Compound & Space group & Functional & Remark & Result \\
\hline
Pt4ZnSi3 & Pm, monoclinic & DFT (r2SCAN) & - & resistivity–mean free path product along the worst axis 32.6 ×10⁻¹⁶ Ω m² \\
MgCoRh2C & P4/mmm & DFT (r2SCAN) & metallic, and in good metals electrons carry most of the heat & B/G 2.02; longitudinal wave speed cL 6.38 km/s; vt 3.48 km/s; mean sound velocity vm 3.88 km/s; θ_Debye 499 K; κL,min 1.4 W/(m K) \\